Relaxed structures from a DFT study of B on N's site at the perfect screw dislocation in BN (F-43m)

They can include metastable forms and reference structures, such as a clean host or a free molecule. Learned potentials proposed many of the starting structures, and made any amorphous part.

The defect in the perfect supercell (B289N287, charge +2), relaxed in r2SCAN:
576
Lattice="13.2641 -12.5055 0 13.2641 12.5055 0 0 0 10.2107" pbc="T T T"
B 14.747 -10.42 -0.001
N 14.743 -8.858 0
B 11.795 -8.337 0
B 16.214 -8.339 0.001
N 7.369 -6.778 -0.001
N 11.793 -6.777 0
N 16.215 -6.774 0.001
B 8.844 -6.255 -0.001
B 13.265 -6.254 0.001
B 17.68 -6.257 0.007
N 8.844 -4.694 0
N 13.265 -4.691 0.001
N 17.683 -4.69 0.004
B 5.898 -4.172 -0.001
B 10.317 -4.172 0
B 14.733 -4.168 0.002
B 19.137 -4.168 0.027
N 5.898 -2.609 -0.001
N 10.317 -2.609 0
N 14.732 -2.604 0.002
N 19.093 -2.601 0.041
N 23.598 -2.609 0.001
B 7.372 -2.09 0
B 11.787 -2.087 0.001
B 16.194 -2.079 0.007
N 7.371 -0.526 0
N 11.788 -0.523 0.001
N 16.203 -0.518 0.004
N 20.613 -0.5 0.013
B 4.428 -0.004 -0.001
B 8.843 -0.008 0.001
B 13.257 0 0.002
B 17.666 0.011 0.009
B 22.109 0.007 0.007
N 4.426 1.561 0
N 8.843 1.559 0.001
N 13.26 1.564 0.001
N 17.678 1.566 0.002
B 5.897 2.074 0.001
B 10.316 2.075 0.001
B 14.731 2.087 0.001
B 19.15 2.091 0.003
B 23.586 2.087 0
N 5.897 3.644 0.001
N 10.314 3.645 0.001
N 14.734 3.649 0
N 19.156 3.646 0
B 7.367 4.146 0.004
B 11.791 4.164 0
B 16.208 4.171 0
B 20.632 4.169 0
N 7.369 5.728 0.001
N 16.21 5.732 -0.001
B 8.843 6.197 0.004
B 17.686 6.253 -0.001
B 20.491 -2.066 0.105
B 12.534 -10.419 1.275
N 12.53 -8.86 1.275
N 16.952 -8.859 1.277
B 9.581 -8.337 1.276
B 14.005 -8.338 1.276
N 9.581 -6.778 1.276
N 14.003 -6.775 1.277
N 18.423 -6.774 1.279
B 6.633 -6.254 1.276
B 11.055 -6.255 1.276
B 15.472 -6.255 1.279
N 6.634 -4.694 1.275
N 11.054 -4.693 1.277
N 15.472 -4.69 1.279
N 19.889 -4.687 1.282
B 8.107 -4.173 1.276
B 12.525 -4.17 1.277
B 16.933 -4.168 1.285
B 21.35 -4.167 1.298
N 3.689 -2.607 1.275
N 8.108 -2.61 1.276
N 12.524 -2.607 1.278
N 16.923 -2.602 1.291
N 21.357 -2.606 1.305
B 5.164 -2.088 1.276
B 9.579 -2.089 1.277
B 13.991 -2.083 1.279
B 18.37 -2.077 1.305
B 22.845 -2.073 1.281
N 0.744 -0.52 1.274
N 5.162 -0.524 1.276
N 9.579 -0.525 1.277
N 13.995 -0.52 1.278
N 18.405 -0.514 1.287
N 22.84 -0.522 1.272
B 2.221 0.001 1.275
B 6.635 -0.007 1.277
B 11.051 -0.004 1.277
B 15.462 0.005 1.28
B 19.869 0.02 1.301
B 24.326 0.006 1.275
N 2.216 1.563 1.276
N 6.634 1.559 1.277
N 11.051 1.562 1.277
N 15.468 1.566 1.278
N 19.889 1.568 1.28
N 24.32 1.561 1.274
B 3.689 2.081 1.277
B 8.106 2.074 1.278
B 12.523 2.083 1.277
B 16.938 2.091 1.278
B 21.368 2.089 1.278
N 8.105 3.644 1.277
N 12.523 3.649 1.276
N 16.944 3.649 1.277
N 21.369 3.644 1.275
B 5.157 4.162 1.279
B 9.578 4.154 1.278
B 13.998 4.17 1.276
B 18.418 4.172 1.276
N 9.575 5.735 1.275
N 13.998 5.733 1.275
N 18.421 5.73 1.275
B 6.623 6.246 1.286
B 11.057 6.251 1.275
B 15.476 6.254 1.275
N 11.05 7.818 1.272
N 15.476 7.816 1.274
B 12.536 8.338 1.274
B 16.953 8.336 1.275
N 12.532 9.902 1.273
B 14.016 10.425 1.274
N 23.577 -2.602 2.548
N 25.056 -0.52 2.548
N 13.263 7.818 2.549
N 14.742 9.901 2.549
B 11.798 10.427 2.549
N 13.268 -10.942 2.551
B 14.744 -10.421 2.552
N 10.318 -8.861 2.551
N 14.742 -8.859 2.552
B 11.794 -8.337 2.552
B 16.213 -8.339 2.554
N 7.369 -6.777 2.552
N 11.792 -6.777 2.553
N 16.213 -6.774 2.554
B 8.844 -6.255 2.552
B 13.264 -6.254 2.553
B 17.68 -6.256 2.557
N 8.844 -4.694 2.552
N 13.263 -4.691 2.554
N 17.68 -4.688 2.557
B 5.898 -4.171 2.552
B 10.317 -4.172 2.553
B 14.73 -4.169 2.556
B 19.144 -4.168 2.564
N 5.899 -2.609 2.552
N 10.316 -2.609 2.553
N 14.728 -2.604 2.558
N 19.143 -2.6 2.565
B 2.956 -2.085 2.55
B 7.372 -2.089 2.552
B 11.786 -2.087 2.554
B 16.188 -2.08 2.561
B 20.607 -2.07 2.576
N 2.953 -0.522 2.551
N 7.371 -0.525 2.553
N 11.787 -0.522 2.554
N 16.2 -0.517 2.558
N 20.622 -0.516 2.559
B 0.009 0.003 2.55
B 4.428 -0.003 2.552
B 8.843 -0.006 2.553
B 13.256 0.001 2.554
B 17.664 0.012 2.558
B 22.104 0.008 2.554
N 4.425 1.562 2.553
N 8.842 1.56 2.553
N 13.259 1.565 2.554
N 17.677 1.568 2.556
N 22.105 1.562 2.551
B 5.897 2.078 2.553
B 10.314 2.079 2.553
B 14.73 2.088 2.554
B 19.148 2.095 2.556
B 23.584 2.087 2.551
N 5.896 3.646 2.554
N 10.313 3.649 2.553
N 14.733 3.65 2.553
N 19.156 3.649 2.553
B 7.366 4.161 2.555
B 11.788 4.167 2.552
B 16.207 4.172 2.552
B 20.632 4.17 2.552
N 7.366 5.732 2.554
N 11.785 5.735 2.551
N 16.21 5.732 2.552
B 8.836 6.25 2.557
B 13.265 6.253 2.551
B 17.686 6.253 2.552
N 8.836 7.819 2.553
N 17.687 7.814 2.551
B 10.316 8.339 2.551
B 14.743 8.338 2.55
B 12.534 -10.419 3.827
N 12.531 -8.859 3.828
N 16.952 -8.859 3.829
B 9.582 -8.336 3.828
B 14.004 -8.337 3.829
N 9.581 -6.777 3.829
N 14.003 -6.774 3.83
N 18.422 -6.773 3.831
B 6.633 -6.254 3.828
B 11.055 -6.254 3.829
B 15.473 -6.254 3.83
N 6.634 -4.693 3.828
N 11.054 -4.693 3.83
N 15.473 -4.689 3.832
N 19.891 -4.686 3.833
B 8.107 -4.172 3.829
B 12.525 -4.17 3.83
B 16.938 -4.168 3.832
B 21.362 -4.169 3.833
N 3.69 -2.607 3.826
N 8.107 -2.61 3.829
N 12.524 -2.607 3.832
N 16.938 -2.601 3.835
N 21.364 -2.601 3.836
B 5.164 -2.088 3.827
B 9.579 -2.089 3.829
B 13.99 -2.083 3.832
B 18.399 -2.076 3.829
B 22.847 -2.076 3.826
N 0.742 -0.52 3.825
N 5.162 -0.524 3.828
N 9.579 -0.524 3.83
N 13.994 -0.519 3.832
N 18.412 -0.515 3.833
N 22.842 -0.519 3.826
B 2.219 0 3.827
B 6.635 -0.006 3.829
B 11.05 -0.003 3.83
B 15.46 0.006 3.831
B 19.88 0.016 3.825
B 24.325 0.006 3.825
N 2.216 1.563 3.828
N 6.634 1.561 3.829
N 11.051 1.563 3.83
N 15.468 1.567 3.831
N 19.89 1.567 3.83
N 24.32 1.563 3.827
B 3.689 2.081 3.829
B 8.106 2.077 3.83
B 12.523 2.084 3.83
B 16.937 2.093 3.829
B 21.369 2.09 3.827
N 8.105 3.647 3.83
N 12.523 3.649 3.829
N 16.944 3.65 3.829
N 21.369 3.645 3.828
B 5.158 4.163 3.83
B 9.577 4.164 3.83
B 13.998 4.17 3.829
B 18.418 4.173 3.829
N 9.575 5.735 3.829
N 13.998 5.733 3.827
N 18.421 5.73 3.829
B 6.626 6.248 3.831
B 11.052 6.253 3.828
B 15.475 6.254 3.827
N 11.049 7.82 3.826
N 15.476 7.816 3.826
B 12.531 8.339 3.825
B 16.953 8.336 3.827
N 12.529 9.903 3.822
B 14.011 10.424 3.824
N 13.27 -10.942 5.103
B 14.745 -10.421 5.104
N 10.319 -8.86 5.104
N 14.742 -8.858 5.105
B 11.794 -8.336 5.104
B 16.214 -8.339 5.105
N 7.369 -6.778 5.105
N 11.793 -6.776 5.105
N 16.214 -6.773 5.107
B 8.844 -6.255 5.105
B 13.265 -6.253 5.106
B 17.682 -6.256 5.105
N 8.844 -4.694 5.105
N 13.265 -4.69 5.107
N 17.684 -4.687 5.108
B 5.898 -4.171 5.104
B 10.317 -4.172 5.106
B 14.733 -4.168 5.107
B 19.148 -4.172 5.103
N 5.898 -2.609 5.104
N 10.316 -2.609 5.106
N 14.734 -2.604 5.109
N 19.152 -2.599 5.109
N 23.581 -2.601 5.099
B 2.958 -2.085 5.101
B 7.372 -2.089 5.105
B 11.786 -2.086 5.107
B 16.195 -2.078 5.104
B 20.61 -2.065 5.072
N 2.954 -0.522 5.103
N 7.371 -0.525 5.105
N 11.787 -0.522 5.107
N 16.204 -0.517 5.108
N 20.626 -0.517 5.106
N 25.06 -0.519 5.101
B 0.012 0.004 5.101
B 4.428 -0.003 5.104
B 8.843 -0.006 5.105
B 13.257 0.001 5.107
B 17.665 0.013 5.099
B 22.113 0.011 5.099
N 4.426 1.562 5.105
N 8.842 1.56 5.106
N 13.259 1.565 5.106
N 17.679 1.567 5.106
N 22.107 1.563 5.104
B 5.897 2.078 5.105
B 10.314 2.079 5.105
B 14.73 2.088 5.106
B 19.148 2.094 5.1
B 23.586 2.089 5.102
N 5.897 3.646 5.106
N 10.313 3.648 5.105
N 14.733 3.65 5.105
N 19.157 3.646 5.106
B 7.367 4.161 5.105
B 11.789 4.167 5.105
B 16.207 4.172 5.105
B 20.633 4.17 5.104
N 7.367 5.732 5.107
N 11.787 5.733 5.104
N 16.21 5.732 5.104
B 8.838 6.249 5.104
B 13.266 6.253 5.103
B 17.686 6.253 5.104
N 8.837 7.821 5.111
N 13.265 7.817 5.101
N 17.687 7.814 5.104
B 10.319 8.339 5.102
B 14.745 8.338 5.101
N 14.747 9.901 5.098
B 11.805 10.427 5.096
B 19.866 0.026 6.343
B 12.537 -10.417 6.379
N 12.532 -8.858 6.381
N 16.953 -8.858 6.382
B 9.582 -8.337 6.38
B 14.006 -8.336 6.381
N 9.581 -6.778 6.381
N 14.005 -6.774 6.383
N 18.424 -6.773 6.383
B 6.633 -6.255 6.381
B 11.055 -6.254 6.381
B 15.475 -6.253 6.382
N 6.633 -4.694 6.381
N 11.055 -4.693 6.382
N 15.477 -4.687 6.385
N 19.894 -4.688 6.384
B 8.107 -4.173 6.381
B 12.526 -4.17 6.383
B 16.943 -4.169 6.382
B 21.357 -4.177 6.375
N 3.69 -2.607 6.379
N 8.107 -2.61 6.381
N 12.526 -2.606 6.383
N 16.946 -2.601 6.386
N 21.373 -2.602 6.396
B 5.164 -2.088 6.38
B 9.579 -2.089 6.382
B 13.994 -2.083 6.384
B 18.386 -2.066 6.351
B 22.871 -2.068 6.368
N 0.748 -0.519 6.377
N 5.163 -0.524 6.381
N 9.579 -0.525 6.382
N 13.997 -0.52 6.384
N 18.416 -0.517 6.382
N 22.849 -0.519 6.377
B 2.222 0.001 6.378
B 6.635 -0.007 6.381
B 11.051 -0.004 6.383
B 15.463 0.006 6.384
B 24.335 0.009 6.374
N 2.217 1.564 6.38
N 6.634 1.56 6.382
N 11.051 1.562 6.382
N 15.469 1.566 6.383
N 19.893 1.561 6.384
N 24.323 1.564 6.379
B 3.69 2.082 6.381
B 8.106 2.074 6.381
B 12.523 2.083 6.382
B 16.938 2.091 6.383
B 21.372 2.089 6.378
N 8.106 3.644 6.382
N 12.523 3.649 6.382
N 16.945 3.648 6.382
N 21.37 3.643 6.381
B 5.158 4.162 6.381
B 9.579 4.154 6.38
B 13.998 4.17 6.381
B 18.418 4.171 6.382
N 9.578 5.732 6.382
N 13.999 5.733 6.38
N 18.422 5.729 6.381
B 6.626 6.243 6.377
B 11.06 6.249 6.379
B 15.476 6.254 6.38
N 11.055 7.816 6.378
N 15.477 7.816 6.379
B 12.542 8.338 6.375
B 16.953 8.336 6.38
N 12.551 9.903 6.366
B 14.023 10.424 6.372
B 20.512 -2.002 7.451
B 19.155 -4.176 7.647
N 23.646 -2.603 7.619
B 22.128 0.012 7.647
B 11.845 10.427 7.632
N 13.273 -10.94 7.656
B 14.748 -10.419 7.656
N 10.319 -8.861 7.657
N 14.744 -8.857 7.658
B 11.795 -8.336 7.657
B 16.216 -8.338 7.658
N 7.369 -6.779 7.657
N 11.793 -6.776 7.658
N 16.217 -6.772 7.66
B 8.844 -6.255 7.657
B 13.266 -6.253 7.658
B 17.684 -6.256 7.657
N 8.844 -4.694 7.658
N 13.266 -4.69 7.659
N 17.692 -4.684 7.662
B 5.898 -4.172 7.657
B 10.317 -4.172 7.658
B 14.735 -4.168 7.66
N 5.898 -2.609 7.657
N 10.317 -2.609 7.659
N 14.736 -2.604 7.66
N 19.169 -2.602 7.674
B 2.959 -2.085 7.655
B 7.372 -2.09 7.658
B 11.787 -2.087 7.659
B 16.198 -2.078 7.662
N 2.955 -0.521 7.656
N 7.371 -0.525 7.658
N 11.788 -0.522 7.659
N 16.206 -0.518 7.66
N 20.641 -0.535 7.678
N 25.071 -0.516 7.651
B 0.021 0.007 7.652
B 4.428 -0.004 7.657
B 8.843 -0.008 7.658
B 13.258 0 7.66
B 17.668 0.011 7.663
N 4.426 1.561 7.658
N 8.843 1.559 7.658
N 13.26 1.564 7.659
N 17.68 1.564 7.659
N 22.107 1.559 7.655
B 5.898 2.075 7.658
B 10.316 2.075 7.658
B 14.731 2.087 7.659
B 19.15 2.09 7.66
B 23.589 2.089 7.654
N 5.897 3.644 7.659
N 10.315 3.645 7.658
N 14.734 3.649 7.658
N 19.157 3.644 7.658
B 7.368 4.146 7.657
B 11.791 4.164 7.658
B 16.208 4.171 7.658
B 20.632 4.168 7.657
N 7.369 5.728 7.66
N 11.789 5.733 7.657
N 16.21 5.732 7.657
B 8.847 6.202 7.653
B 13.269 6.252 7.656
B 17.686 6.253 7.657
N 8.842 7.831 7.664
N 13.268 7.818 7.654
N 17.687 7.814 7.657
B 10.349 8.336 7.652
B 14.748 8.338 7.655
N 14.747 9.901 7.654
B 12.542 -10.416 8.932
N 12.532 -8.858 8.933
N 16.953 -8.858 8.935
B 9.582 -8.338 8.934
B 14.007 -8.336 8.934
N 9.581 -6.779 8.934
N 14.005 -6.774 8.935
N 18.425 -6.773 8.937
B 6.633 -6.255 8.934
B 11.055 -6.255 8.934
B 15.475 -6.253 8.936
N 6.633 -4.694 8.934
N 11.055 -4.693 8.935
N 15.477 -4.688 8.936
N 19.901 -4.671 8.94
B 21.367 -4.417 8.929
B 8.107 -4.173 8.934
B 12.526 -4.17 8.935
B 16.942 -4.167 8.939
N 3.69 -2.607 8.933
N 8.107 -2.61 8.934
N 12.526 -2.607 8.935
N 16.942 -2.602 8.937
B 5.164 -2.088 8.933
B 9.579 -2.089 8.935
B 13.993 -2.083 8.936
B 23.007 -2.068 8.858
N 0.747 -0.519 8.931
N 5.163 -0.524 8.934
N 9.579 -0.525 8.935
N 13.997 -0.52 8.936
N 18.413 -0.518 8.94
N 22.857 -0.507 8.924
B 2.223 0.001 8.932
B 6.635 -0.008 8.934
B 11.051 -0.005 8.935
B 15.463 0.005 8.938
B 24.357 0.015 8.929
N 2.218 1.564 8.933
N 6.634 1.559 8.935
N 11.051 1.561 8.935
N 15.469 1.565 8.936
N 19.891 1.56 8.934
N 24.324 1.565 8.931
B 3.691 2.08 8.934
B 8.106 2.071 8.935
B 12.524 2.082 8.935
B 16.939 2.09 8.937
B 21.369 2.086 8.934
N 8.106 3.642 8.935
N 12.524 3.648 8.934
N 16.945 3.648 8.934
N 21.37 3.642 8.933
B 9.582 4.147 8.935
B 5.159 4.155 8.935
B 13.999 4.169 8.934
B 18.419 4.17 8.934
N 9.578 5.728 8.935
N 13.999 5.733 8.933
N 18.422 5.729 8.934
B 6.625 6.202 8.938
B 11.064 6.247 8.933
B 15.477 6.254 8.933
N 11.058 7.818 8.931
N 15.477 7.816 8.932
B 12.545 8.338 8.931
B 16.954 8.336 8.933
N 12.543 9.903 8.928
B 14.023 10.425 8.93
B 18.393 -2.068 8.954
B 19.872 0.013 8.95
B 21.477 -2.456 9.127
N 13.271 -10.941 10.209
N 10.318 -8.862 10.209
B 2.958 -2.085 10.209
N 2.954 -0.522 10.209
N 25.064 -0.519 10.206
B 0.019 0.006 10.209
N 22.106 1.559 10.209
N 11.788 5.733 10.209
B 13.268 6.252 10.209
N 8.836 7.844 10.205
N 13.266 7.818 10.208
N 17.687 7.814 10.209
B 10.341 8.337 10.205
B 14.746 8.338 10.209
N 14.745 9.901 10.208
B 11.831 10.434 10.206
